HSE06 predicts that the iron platinum indium oxide FePtInO6 in P4_2nm, tetragonal has an electronic permittivity of 13.0, a refractive index of 3.61, a birefringence of 0.237, a reflectance below the gap of 0.320 and an electronic polarisability of 19.7 Å³ per formula unit.

r2SCAN gives La2SiO5 in P21/c a hole Frohlich coupling of 4.75, a hole polaron binding of 307 meV and a mean longitudinal polar phonon of 60 meV.

r2SCAN predicts that the yttrium nickel silicide YNi4Si in Cmmm, orthorhombic has a plasma energy of 4.4 eV, a root mean square Fermi speed of 0.42 ×10⁶ m/s, a coupling weighted logarithmic mean phonon energy of 21 meV, a coupling weighted root mean square phonon energy of 24 meV, a lambda times mean square phonon energy of 160 meV² and a phonon energy below which half of lambda lies of 20 meV.

r2SCAN predicts that Ag2CdGeS4 in Pmn21 has a band gap's slope at 300 K (by vibrations at a fixed lattice) of -0.20 meV/K, a band gap's zero point shift (by vibrations at a fixed lattice) of -82 meV and a band gap's shift at 300 K (by vibrations at a fixed lattice) of -109 meV.

r2SCAN gives the lithium cerium phosphide Li2CeP2 in P-3m1, trigonal (at 600 K) a median free path (heat carriers) of 27 nm, a median speed (heat carriers) of 2.9 km/s and a median lifetime (heat carriers) of 8.3 ps.

r2SCAN+U gives the yttrium zinc manganese oxide Y2ZnMnO6 in P2_1/c, monoclinic (at 600 K) a lattice thermal conductivity within one 100 nm grain (a) of 2.3 W/(m K), a lattice thermal conductivity within one 100 nm grain (b) of 2.3 W/(m K) and a lattice thermal conductivity within one 100 nm grain (c) of 2.4 W/(m K).

r2SCAN+rVV10 and r2SCAN predicts that Cd4STe3 in Pmn2_1, orthorhombic (remark: signs depend on the cell's orientation) has a piezoelectric stress coefficient (e15) of 0.10 C/m², a piezoelectric stress coefficient (e24) of 0.10 C/m², a piezoelectric stress coefficient (e31) of 0.12 C/m², a piezoelectric stress coefficient (e32) of 0.13 C/m² and a piezoelectric stress coefficient (e33) of -0.19 C/m².

r2SCAN and HSE06 predicts that rutile-type F2Pd in P4_2/mnm, tetragonal has a highest polar longitudinal frequency of 486 cm-1.